First-principles data

Task: estimate the SevenNet-l3i5 (machine-learned potential) result for Se substituting for Zn in Cu2ZnSnS4 in I-42m (1 in 4).
Answer: substitution energy 2.76 eV

Task: estimate the r²SCAN result for a (001) slab of ScZnIn2 (~7 Å slab cut parallel to the {0001} planes of the hexagonal parent structure) (remark: doubtful).
Answer: DOS within ~0.2 eV of E_F 0.648 states/eV per atom

Task: estimate the WC result for Mn substituting for Ge in HfGeO4 in I41/a (1 in 4) (remark: doubtful: it includes the strain energy of another functional's geometry).
Answer: substitution energy 0.47 eV

Task: estimate the PBEsol result for a neutral P vacancy (site 2 of 2) in triclinic GaAl6P3As4 in P-1 (28-atom supercell).
Answer: DOS within ~0.4 eV of E_F 0.247 states/eV per atom